Simulation summary

compound & space group & functional & ε$_{∞}$ (isotropic average) & isotropically averaged refractive index n(λ → ∞) \\
\hline
Fr2Tl2I3Br & Pm & r2SCAN & 3.525 & 1.878 \\